With r²SCAN, we obtain for CuPdRbSe5 (space group No. 11) a density of 5.21 g cm⁻³, an energy relative to competing phases of -15 meV per atom and a cohesion energy of 3.18 eV/atom.
With r²SCAN, we obtain for Zr3O4Te2 (space group I4/mmm) a density of 6.29 g cm⁻³, an energy relative to competing phases of 44 meV per atom and a cohesion energy of 6.46 eV/atom.
With r²SCAN, we obtain for Th2Pd2Au (space group P4/mbm) a density of 12.61 g cm⁻³, an energy relative to competing phases of -4 meV per atom, a cohesion energy of 5.51 eV/atom and a D(EF) of 0.69 per eV per atom.
With r²SCAN+rVV10, we obtain for Ca2CuO3 (space group Immm) a density of 4.32 g cm⁻³, an energy relative to competing phases of -6 meV per atom and a cohesion energy of 5.32 eV/atom. When it is measured, the density is 4.21 g/cm³ (single crystal, X-ray density).
Calculations on Ca5N6Si2 (space group No. 12) with r²SCAN yield a density of 3.08 g cm⁻³, an energy relative to competing phases of -30 meV per atom and a cohesion energy of 5.08 eV/atom.
With r²SCAN+rVV10, we obtain for Bi6VO12 (space group R-3) a density of 9.06 g cm⁻³, an energy relative to competing phases of 95 meV per atom, a cohesion energy of 4.36 eV/atom and a D(EF) of 0.45 per eV per atom.
With r²SCAN+rVV10, we obtain for SbSe3Y (space group No. 62) a density of 5.21 g cm⁻³, an energy relative to competing phases of 29 meV per atom and a cohesion energy of 4.26 eV/atom.
With r²SCAN, we obtain for CuK2NbSe4 (space group No. 70) a density of 3.87 g cm⁻³, an energy relative to competing phases of -4 meV per atom and a cohesion energy of 3.88 eV/atom.
Calculations on Sn3Te2Se (space group P-3m1) with GGA-PBEsol yield a density of 6.51 g cm⁻³, an energy relative to competing phases of 6 meV per atom and a D(EF) of 0.01 per eV per atom.
With r²SCAN, we obtain for ordered Hf3Ge0.125Si0.875O8 (space group No. 111) a density of 9.14 g cm⁻³, an energy relative to competing phases of 55 meV per atom and a cohesion energy of 7.42 eV/atom.
With r²SCAN, we obtain for InPPd5 (space group No. 123) a density of 10.37 g cm⁻³, an energy relative to competing phases of -65 meV per atom, a cohesion energy of 4.36 eV/atom and a D(EF) of 0.15 per eV per atom.
With r²SCAN+rVV10, we obtain for AsBaBiZn (space group No. 139) a density of 7.19 g cm⁻³, an energy relative to competing phases of 41 meV per atom, a cohesion energy of 3.17 eV/atom and a D(EF) of 0.12 per eV per atom.
With r²SCANh, we obtain for Ga16Ge8OS7 (space group P1) (no spin) a density of 4.66 g cm⁻³.
With r²SCAN, we obtain for InPt2Sb (space group No. 187) a density of 12.76 g cm⁻³, an energy relative to competing phases of -1 meV per atom, a cohesion energy of 4.65 eV/atom and a D(EF) of 0.36 per eV per atom.
Calculations on Al5Cu6 (space group No. 8) with r²SCAN yield a density of 5.85 g cm⁻³, an energy relative to competing phases of 32 meV per atom, a cohesion energy of 3.96 eV/atom and a D(EF) of 0.20 per eV per atom.
With r²SCAN, we obtain for Zr30Nb6C35Br (space group Cm) (no spin) a density of 6.77 g cm⁻³, a cohesion energy of 7.55 eV/atom and a D(EF) of 0.186 per eV per atom.
Calculations on Ba3O9Y4 (space group No. 155) with r²SCAN yield a density of 5.55 g cm⁻³, an energy relative to competing phases of 24 meV per atom and a cohesion energy of 6.47 eV/atom.
Calculations on Bi2FeHo6 (space group No. 189) with r²SCAN+rVV10 yield a density of 9.99 g cm⁻³ and a D(EF) of 0.69 per eV per atom.
With r²SCAN, we obtain for O5TaV (space group No. 85) a density of 5.70 g cm⁻³, an energy relative to competing phases of 26 meV per atom and a cohesion energy of 6.64 eV/atom.
Calculations on Dy4GeNi3 (space group No. 25) with r²SCAN yield a density of 9.10 g cm⁻³, an energy relative to competing phases of 39 meV per atom and a D(EF) of 0.68 per eV per atom.
With r²SCAN+U, we obtain for Ni3Mo2O8(SeO3) (space group P-1) a density of 5.16 g cm⁻³ and an energy relative to competing phases of -1 meV per atom.
Calculations on F8Na5Tl (space group No. 82) with r²SCAN+rVV10 yield a density of 4.82 g cm⁻³, an energy relative to competing phases of 15 meV per atom and a cohesion energy of 3.81 eV/atom.
With r²SCAN, we obtain for Al24PtTi7 (space group No. 123) a density of 3.93 g cm⁻³, an energy relative to competing phases of 50 meV per atom, a cohesion energy of 4.32 eV/atom and a D(EF) of 0.43 per eV per atom.
Calculations on Cu7Pt2 (space group No. 69) with r²SCAN yield a density of 12.43 g cm⁻³, an energy relative to competing phases of 93 meV per atom, a cohesion energy of 4.34 eV/atom and a D(EF) of 0.37 per eV per atom.
Calculations on Mg3MoO6 (space group No. 148) with vdW-DF-cx yield a density of 4.03 g cm⁻³ and an energy relative to competing phases of 40 meV per atom.
With r²SCANh, we obtain for CrHf7O32Zn16 (space group No. 12) a density of 6.81 g cm⁻³ and an energy relative to competing phases of 83 meV per atom.
With r²SCAN, we obtain for Rh2CdSi (space group P4/mmm) a density of 9.98 g cm⁻³, an energy relative to competing phases of -31 meV per atom, a cohesion energy of 4.80 eV/atom and a D(EF) of 0.31 per eV per atom.
With r²SCAN, we obtain for Ag8F28Sc4VZn3 (space group No. 2) a density of 4.93 g cm⁻³, an energy relative to competing phases of 66 meV per atom and a cohesion energy of 4.36 eV/atom.
With r²SCAN, we obtain for CuInTi (space group No. 63) a density of 7.65 g cm⁻³, an energy relative to competing phases of 43 meV per atom, a cohesion energy of 3.83 eV/atom and a D(EF) of 0.47 per eV per atom.
Calculations on ScTaGe (space group P4/nmm) with r²SCAN+rVV10 yield a density of 8.80 g cm⁻³, an energy relative to competing phases of -1 meV per atom, a cohesion energy of 6.22 eV/atom and a D(EF) of 0.44 per eV per atom.
With r²SCAN+rVV10, we obtain for MoPd4 (space group No. 166) a density of 11.72 g cm⁻³, an energy relative to competing phases of 72 meV per atom, a cohesion energy of 4.78 eV/atom and a D(EF) of 1.17 per eV per atom.
Calculations on K2Te3 (space group No. 62) with r²SCAN+rVV10 yield a density of 4.16 g cm⁻³, an energy relative to competing phases of -29 meV per atom and a cohesion energy of 2.73 eV/atom.